Compound	Symmetry	Case	Theory	Energy relative to the unstrained cell [meV/atom]	Uniaxial stress, positive in tension [GPa]
CGe6Si5	P3m1, #156	uniaxial [0001] strain of -1.5%	r2SCAN	2.792	-2.941